| Compound | Space group | Case | Functional | Remark | Result |
|---|---|---|---|---|---|
| TaBe$_{3}$ intermetallic | R$\bar{3}$m | r2SCAN structure | HSE06 + Boltzmann transport with a constant mean free path | the same calculation in r2SCAN missed its lab check; the mean Hall coefficient's sign depends on the scattering that is assumed | low-field Hall coefficient R$_{0}$ for H ∥ a at T = 295 K -0.436 ×10⁻¹⁰ m³/C; R$_{H}$ (ordinary, B → 0, B ∥ c, T = 295 K, negative if electron-like) -2.35 ×10⁻¹⁰ m³/C; directionally averaged low-field Hall coefficient R$_{0}$ at T = 295 K -1.07 ×10⁻¹⁰ m³/C |
| Li$_{2}$AuGa intermetallic | F$\bar{4}$3m | - | PBEsol + Boltzmann transport with electron-phonon scattering | the same calculation in r2SCAN missed its lab check on Hall coefficients for a constant mean free path | ordinary low-field Hall coefficient R$_{H}$ at 295 K (negative for electrons) 1.12 ×10⁻¹⁰ m³/C; phonon-limited Hall mobility μ$_{H}$ at 295 K 14 cm2/V·s |
| ZrPtAl intermetallic | P$\bar{6}$2m | r2SCAN structure | PBEsol + Boltzmann transport with a constant relaxation time | the same calculation in r2SCAN missed its lab check on Hall coefficients for a constant mean free path; so anisotropic that a polycrystal's value can lie far from the mean | low-field Hall coefficient R$_{0}$ for H ∥ a at T = 295 K 4.94 ×10⁻¹⁰ m³/C; R$_{H}$ (ordinary, B → 0, B ∥ c, T = 295 K, negative if electron-like) 12.7 ×10⁻¹⁰ m³/C; directionally averaged low-field Hall coefficient R$_{0}$ at T = 295 K 7.53 ×10⁻¹⁰ m³/C |
| In$_{5}$Bi$_{3}$ intermetallic | I4/mcm | r2SCAN structure | PBEsol + Boltzmann transport with a constant mean free path | the same calculation in r2SCAN missed its lab check; without dispersion, so weakly bound layers or chains may lie too far apart; a component's sign depends on the scattering that is assumed; may not be converged | low-field Hall coefficient R$_{0}$ for H ∥ a at T = 295 K -3.31 ×10⁻¹⁰ m³/C; R$_{H}$ (ordinary, B → 0, B ∥ c, T = 295 K, negative if electron-like) 0.091 ×10⁻¹⁰ m³/C; directionally averaged low-field Hall coefficient R$_{0}$ at T = 295 K -2.17 ×10⁻¹⁰ m³/C |
| SrHg2In2 | I4/mmm | r2SCAN structure | r²SCAN + Boltzmann transport with a constant mean free path | this method missed its lab check; a component's sign depends on the scattering that is assumed | low-field Hall coefficient R$_{0}$ for H ∥ a at T = 295 K 2.41 ×10⁻¹⁰ m³/C; R$_{H}$ (ordinary, B → 0, B ∥ c, T = 295 K, negative if electron-like) 0.991 ×10⁻¹⁰ m³/C; directionally averaged low-field Hall coefficient R$_{0}$ at T = 295 K 1.94 ×10⁻¹⁰ m³/C |
| SrPdGa$_{3}$ intermetallic | Cmcm | r2SCAN structure, axes c < a < b | PBEsol + Boltzmann transport with a constant mean free path | the same calculation in r2SCAN missed its lab check; a component's sign depends on the scattering that is assumed | low-field Hall coefficient R$_{0}$ for H ∥ a at T = 295 K 0.168 ×10⁻¹⁰ m³/C; low-field ordinary Hall constant at 295 K for a field applied along the b direction (positive if hole-like) -0.814 ×10⁻¹⁰ m³/C; R$_{H}$ (ordinary, B → 0, B ∥ c, T = 295 K, negative if electron-like) -4.11 ×10⁻¹⁰ m³/C; directionally averaged low-field Hall coefficient R$_{0}$ at T = 295 K -1.58 ×10⁻¹⁰ m³/C |
| Zr$_{2}$Cd intermetallic | I4/mmm | - | RPBE + Boltzmann transport with electron-phonon scattering | the same calculation in r2SCAN missed its lab check on Hall coefficients for a constant mean free path | low-field Hall coefficient R$_{0}$ for H ∥ a at T = 295 K 7.45 ×10⁻¹⁰ m³/C; R$_{H}$ (ordinary, B → 0, B ∥ c, T = 295 K, negative if electron-like) 0.881 ×10⁻¹⁰ m³/C; directionally averaged low-field Hall coefficient R$_{0}$ at T = 295 K 5.26 ×10⁻¹⁰ m³/C; phonon-limited μ$_{H}$ at 295 K (from directional averages) 14 cm2/V·s |
| Sc3OsC4 | C2/m | r2SCAN structure, axes b < c < a | r²SCAN + Boltzmann transport with a constant mean free path | this method missed its lab check; may not be converged; the bands' parts of the mean Hall coefficient nearly cancel, so unequal scattering could change even its sign; so anisotropic that a polycrystal's value can lie far from the mean | directionally averaged low-field Hall coefficient R$_{0}$ at T = 295 K 0.858 ×10⁻¹⁰ m³/C |
| hafnium nickel phosphide HfNiP | Pnma | r2SCAN structure, axes b < a < c | r²SCAN + Boltzmann transport with a constant mean free path | this method missed its lab check; a component's sign depends on the scattering that is assumed; the bands' parts of the mean Hall coefficient nearly cancel, so unequal scattering could change even its sign | low-field Hall coefficient R$_{0}$ for H ∥ a at T = 295 K 1.88 ×10⁻¹⁰ m³/C; low-field ordinary Hall constant at 295 K for a field applied along the b direction (positive if hole-like) 0.489 ×10⁻¹⁰ m³/C; R$_{H}$ (ordinary, B → 0, B ∥ c, T = 295 K, negative if electron-like) 2.98 ×10⁻¹⁰ m³/C; directionally averaged low-field Hall coefficient R$_{0}$ at T = 295 K 1.78 ×10⁻¹⁰ m³/C |
| tantalum telluride TaTe$_{4}$ | P4/mcc | r2SCAN structure | LAK + Boltzmann transport with a constant mean free path | the same calculation in r2SCAN missed its lab check; without dispersion, so weakly bound layers or chains may lie too far apart; so anisotropic that a polycrystal's value can lie far from the mean | low-field Hall coefficient R$_{0}$ for H ∥ a at T = 295 K -6.36 ×10⁻¹⁰ m³/C; R$_{H}$ (ordinary, B → 0, B ∥ c, T = 295 K, negative if electron-like) -26.7 ×10⁻¹⁰ m³/C; directionally averaged low-field Hall coefficient R$_{0}$ at T = 295 K -13.1 ×10⁻¹⁰ m³/C |
| CaPdAl | Pbcm | r2SCAN structure, axes c < a < b | r²SCAN + Boltzmann transport with a constant mean free path | this method missed its lab check; so anisotropic that a polycrystal's value can lie far from the mean | low-field Hall coefficient R$_{0}$ for H ∥ a at T = 295 K 0.435 ×10⁻¹⁰ m³/C; low-field ordinary Hall constant at 295 K for a field applied along the b direction (positive if hole-like) -7.92 ×10⁻¹⁰ m³/C; R$_{H}$ (ordinary, B → 0, B ∥ c, T = 295 K, negative if electron-like) -8.61 ×10⁻¹⁰ m³/C; directionally averaged low-field Hall coefficient R$_{0}$ at T = 295 K -5.36 ×10⁻¹⁰ m³/C |
| La$_{3}$HfBi$_{5}$ intermetallic | P6$_{3}$/mcm | r2SCAN structure | LAK + Boltzmann transport with a constant relaxation time | the same calculation in r2SCAN missed its lab check on Hall coefficients for a constant mean free path; without dispersion, so weakly bound layers or chains may lie too far apart; so anisotropic that a polycrystal's value can lie far from the mean | low-field Hall coefficient R$_{0}$ for H ∥ a at T = 295 K 11.1 ×10⁻¹⁰ m³/C; R$_{H}$ (ordinary, B → 0, B ∥ c, T = 295 K, negative if electron-like) -12.1 ×10⁻¹⁰ m³/C; directionally averaged low-field Hall coefficient R$_{0}$ at T = 295 K 3.39 ×10⁻¹⁰ m³/C |
| Ba3Pb5 | Cmcm | r2SCAN structure, axes b < a < c | r²SCAN with spin–orbit coupling + Boltzmann transport with a constant mean free path | the same calculation in r2SCAN missed its lab check | low-field Hall coefficient R$_{0}$ for H ∥ a at T = 295 K 5.03 ×10⁻¹⁰ m³/C; low-field ordinary Hall constant at 295 K for a field applied along the b direction (positive if hole-like) 21.8 ×10⁻¹⁰ m³/C; R$_{H}$ (ordinary, B → 0, B ∥ c, T = 295 K, negative if electron-like) -0.921 ×10⁻¹⁰ m³/C; directionally averaged low-field Hall coefficient R$_{0}$ at T = 295 K 8.65 ×10⁻¹⁰ m³/C |
| AuBe | P213 | r2SCAN structure | r²SCAN with spin–orbit coupling + Boltzmann transport with a constant relaxation time | the same calculation in r2SCAN missed its lab check on Hall coefficients for a constant mean free path; the mean Hall coefficient's sign depends on the scattering that is assumed | ordinary low-field Hall coefficient R$_{H}$ at 295 K (negative for electrons) -0.789 ×10⁻¹⁰ m³/C |
| LaPtAl | Pnma | r2SCAN structure, axes b < a < c | PBEsol + Boltzmann transport with a constant mean free path | the same calculation in r2SCAN missed its lab check; the mean Hall coefficient's sign depends on the scattering that is assumed | low-field Hall coefficient R$_{0}$ for H ∥ a at T = 295 K -2.71 ×10⁻¹⁰ m³/C; low-field ordinary Hall constant at 295 K for a field applied along the b direction (positive if hole-like) -11.1 ×10⁻¹⁰ m³/C; R$_{H}$ (ordinary, B → 0, B ∥ c, T = 295 K, negative if electron-like) -0.061 ×10⁻¹⁰ m³/C; directionally averaged low-field Hall coefficient R$_{0}$ at T = 295 K -4.64 ×10⁻¹⁰ m³/C |
| zirconium aluminum carbide Zr$_{3}$Al$_{3}$C$_{5}$ | P6$_{3}$/mmc | r2SCAN structure | LAK + Boltzmann transport with a constant relaxation time | the same calculation in r2SCAN missed its lab check on Hall coefficients for a constant mean free path; so anisotropic that a polycrystal's value can lie far from the mean; numerically unsure, as it hardly conducts in one direction | low-field Hall coefficient R$_{0}$ for H ∥ a at T = 295 K -6.54 ×10⁻¹⁰ m³/C; R$_{H}$ (ordinary, B → 0, B ∥ c, T = 295 K, negative if electron-like) -5.19 ×10⁻¹⁰ m³/C; directionally averaged low-field Hall coefficient R$_{0}$ at T = 295 K -6.09 ×10⁻¹⁰ m³/C |
| Lu2Ni2In | P4/mbm | r2SCAN structure | r²SCAN with spin–orbit coupling + Boltzmann transport with a constant relaxation time | the same calculation in r2SCAN missed its lab check on Hall coefficients for a constant mean free path | low-field Hall coefficient R$_{0}$ for H ∥ a at T = 295 K -1.27 ×10⁻¹⁰ m³/C; R$_{H}$ (ordinary, B → 0, B ∥ c, T = 295 K, negative if electron-like) -1.07 ×10⁻¹⁰ m³/C; directionally averaged low-field Hall coefficient R$_{0}$ at T = 295 K -1.20 ×10⁻¹⁰ m³/C |
| bismuth iodide Bi$_{9}$I$_{2}$ | P2$_{1}$/m | r2SCAN structure, axes b < a < c | HSE06 + Boltzmann transport with a constant relaxation time | the same calculation in r2SCAN missed its lab check on Hall coefficients for a constant mean free path; without dispersion, so weakly bound layers or chains may lie too far apart; the mean Hall coefficient's sign depends on the scattering that is assumed; so anisotropic that a polycrystal's value can lie far from the mean | directionally averaged low-field Hall coefficient R$_{0}$ at T = 295 K -8.95 ×10⁻¹⁰ m³/C |
| strontium rhodium germanide SrRh$_{2}$Ge$_{2}$ | I4/mmm | r2SCAN structure | PBEsol + Boltzmann transport with a constant mean free path | the same calculation in r2SCAN missed its lab check; the mean Hall coefficient's sign depends on the scattering that is assumed | low-field Hall coefficient R$_{0}$ for H ∥ a at T = 295 K 2.69 ×10⁻¹⁰ m³/C; R$_{H}$ (ordinary, B → 0, B ∥ c, T = 295 K, negative if electron-like) -9.69 ×10⁻¹⁰ m³/C; directionally averaged low-field Hall coefficient R$_{0}$ at T = 295 K -1.44 ×10⁻¹⁰ m³/C |
| hafnium phosphide HfP$_{2}$ | Pnma | r2SCAN structure, axes b < a < c | LAK + Boltzmann transport with a constant relaxation time | the same calculation in r2SCAN missed its lab check on Hall coefficients for a constant mean free path; the mean Hall coefficient's sign depends on the scattering that is assumed; so anisotropic that a polycrystal's value can lie far from the mean | low-field Hall coefficient R$_{0}$ for H ∥ a at T = 295 K 36.0 ×10⁻¹⁰ m³/C; low-field ordinary Hall constant at 295 K for a field applied along the b direction (positive if hole-like) -21.3 ×10⁻¹⁰ m³/C; R$_{H}$ (ordinary, B → 0, B ∥ c, T = 295 K, negative if electron-like) 12.1 ×10⁻¹⁰ m³/C; directionally averaged low-field Hall coefficient R$_{0}$ at T = 295 K 8.94 ×10⁻¹⁰ m³/C |
| SnTa3S6 | P63/mcm | r2SCAN structure | r²SCAN with spin–orbit coupling + Boltzmann transport with a constant mean free path | the same calculation in r2SCAN missed its lab check; so anisotropic that a polycrystal's value can lie far from the mean; numerically unsure, as it hardly conducts in one direction | low-field Hall coefficient R$_{0}$ for H ∥ a at T = 295 K 12.2 ×10⁻¹⁰ m³/C; R$_{H}$ (ordinary, B → 0, B ∥ c, T = 295 K, negative if electron-like) 16.2 ×10⁻¹⁰ m³/C; directionally averaged low-field Hall coefficient R$_{0}$ at T = 295 K 13.5 ×10⁻¹⁰ m³/C |
| LuAg2 | I4/mmm | r2SCAN structure | r²SCAN + Boltzmann transport with a constant mean free path | this method missed its lab check | low-field Hall coefficient R$_{0}$ for H ∥ a at T = 295 K -3.06 ×10⁻¹⁰ m³/C; R$_{H}$ (ordinary, B → 0, B ∥ c, T = 295 K, negative if electron-like) 3.14 ×10⁻¹⁰ m³/C; directionally averaged low-field Hall coefficient R$_{0}$ at T = 295 K -0.995 ×10⁻¹⁰ m³/C |
| body-centered cubic Mg | - | r2SCAN structure | PBEsol + Boltzmann transport with a constant relaxation time | the same calculation in r2SCAN missed its lab check on Hall coefficients for a constant mean free path; the lattice has imaginary phonons at 295 K in one or more functionals | ordinary low-field Hall coefficient R$_{H}$ at 295 K (negative for electrons) -0.537 ×10⁻¹⁰ m³/C |
| zirconium bromide ZrBr | R$\bar{3}$m | r2SCAN structure | PBEsol + Boltzmann transport with a constant relaxation time | the same calculation in r2SCAN missed its lab check on Hall coefficients for a constant mean free path; without dispersion, so weakly bound layers or chains may lie too far apart; its Fermi surface is small, so slight doping could change this greatly; it has a gap, or nearly one, in some functional, so may be no metal; the mean Hall coefficient's sign depends on the scattering that is assumed; so anisotropic that a polycrystal's value can lie far from the mean; numerically unsure, as it hardly conducts in one direction | low-field Hall coefficient R$_{0}$ for H ∥ a at T = 295 K -45.1 ×10⁻¹⁰ m³/C; R$_{H}$ (ordinary, B → 0, B ∥ c, T = 295 K, negative if electron-like) 126 ×10⁻¹⁰ m³/C; directionally averaged low-field Hall coefficient R$_{0}$ at T = 295 K 12.0 ×10⁻¹⁰ m³/C |
| CaPdCd intermetallic | Pnma | r2SCAN structure, axes b < a < c | HSE06 + Boltzmann transport with a constant mean free path | the same calculation in r2SCAN missed its lab check; a component's sign depends on the scattering that is assumed | low-field Hall coefficient R$_{0}$ for H ∥ a at T = 295 K -0.847 ×10⁻¹⁰ m³/C; low-field ordinary Hall constant at 295 K for a field applied along the b direction (positive if hole-like) -2.50 ×10⁻¹⁰ m³/C; R$_{H}$ (ordinary, B → 0, B ∥ c, T = 295 K, negative if electron-like) -1.56 ×10⁻¹⁰ m³/C; directionally averaged low-field Hall coefficient R$_{0}$ at T = 295 K -1.63 ×10⁻¹⁰ m³/C |
| YPb3 | Pm-3m | r2SCAN structure | LAK + Boltzmann transport with a constant relaxation time | the same calculation in r2SCAN missed its lab check on Hall coefficients for a constant mean free path | ordinary low-field Hall coefficient R$_{H}$ at 295 K (negative for electrons) 0.430 ×10⁻¹⁰ m³/C |
| Os$_{2}$Al$_{3}$ intermetallic | I4/mmm | r2SCAN structure | HSE06 + Boltzmann transport with a constant relaxation time | the same calculation in r2SCAN missed its lab check on Hall coefficients for a constant mean free path; so anisotropic that a polycrystal's value can lie far from the mean | low-field Hall coefficient R$_{0}$ for H ∥ a at T = 295 K 2.64 ×10⁻¹⁰ m³/C; R$_{H}$ (ordinary, B → 0, B ∥ c, T = 295 K, negative if electron-like) 4.87 ×10⁻¹⁰ m³/C; directionally averaged low-field Hall coefficient R$_{0}$ at T = 295 K 3.39 ×10⁻¹⁰ m³/C |
| NbNiAs2 | Pnma | r2SCAN structure, axes b < a < c | PBEsol + Boltzmann transport with a constant mean free path | the same calculation in r2SCAN missed its lab check | low-field Hall coefficient R$_{0}$ for H ∥ a at T = 295 K 7.33 ×10⁻¹⁰ m³/C; low-field ordinary Hall constant at 295 K for a field applied along the b direction (positive if hole-like) 1.71 ×10⁻¹⁰ m³/C; R$_{H}$ (ordinary, B → 0, B ∥ c, T = 295 K, negative if electron-like) -1.05 ×10⁻¹⁰ m³/C; directionally averaged low-field Hall coefficient R$_{0}$ at T = 295 K 2.66 ×10⁻¹⁰ m³/C |
| SrPd$_{5}$ intermetallic | P6/mmm | r2SCAN structure | HSE06 + Boltzmann transport with a constant relaxation time | the same calculation in r2SCAN missed its lab check on Hall coefficients for a constant mean free path; the mean Hall coefficient's sign depends on the scattering that is assumed | low-field Hall coefficient R$_{0}$ for H ∥ a at T = 295 K -1.90 ×10⁻¹⁰ m³/C; R$_{H}$ (ordinary, B → 0, B ∥ c, T = 295 K, negative if electron-like) 0.969 ×10⁻¹⁰ m³/C; directionally averaged low-field Hall coefficient R$_{0}$ at T = 295 K -0.946 ×10⁻¹⁰ m³/C |
| titanium rhenium silicide TiReSi | P$\bar{6}$2m | r2SCAN structure | r²SCAN with spin–orbit coupling + Boltzmann transport with a constant relaxation time | the same calculation in r2SCAN missed its lab check on Hall coefficients for a constant mean free path; so anisotropic that a polycrystal's value can lie far from the mean | low-field Hall coefficient R$_{0}$ for H ∥ a at T = 295 K 9.17 ×10⁻¹⁰ m³/C; R$_{H}$ (ordinary, B → 0, B ∥ c, T = 295 K, negative if electron-like) 15.5 ×10⁻¹⁰ m³/C; directionally averaged low-field Hall coefficient R$_{0}$ at T = 295 K 11.3 ×10⁻¹⁰ m³/C |
| barium ruthenium phosphide BaRu$_{2}$P$_{2}$ | I4/mmm | r2SCAN structure | LAK + Boltzmann transport with a constant mean free path | the same calculation in r2SCAN missed its lab check | low-field Hall coefficient R$_{0}$ for H ∥ a at T = 295 K 3.99 ×10⁻¹⁰ m³/C; R$_{H}$ (ordinary, B → 0, B ∥ c, T = 295 K, negative if electron-like) -1.38 ×10⁻¹⁰ m³/C; directionally averaged low-field Hall coefficient R$_{0}$ at T = 295 K 2.20 ×10⁻¹⁰ m³/C |
| NbPSe | Immm | r2SCAN structure, axes a < b < c | PBEsol + Boltzmann transport with a constant relaxation time | the same calculation in r2SCAN missed its lab check on Hall coefficients for a constant mean free path; a component's sign depends on the scattering that is assumed; so anisotropic that a polycrystal's value can lie far from the mean | low-field Hall coefficient R$_{0}$ for H ∥ a at T = 295 K 1.78 ×10⁻¹⁰ m³/C; low-field ordinary Hall constant at 295 K for a field applied along the b direction (positive if hole-like) -1.49 ×10⁻¹⁰ m³/C; R$_{H}$ (ordinary, B → 0, B ∥ c, T = 295 K, negative if electron-like) -1.99 ×10⁻¹⁰ m³/C; directionally averaged low-field Hall coefficient R$_{0}$ at T = 295 K -0.565 ×10⁻¹⁰ m³/C |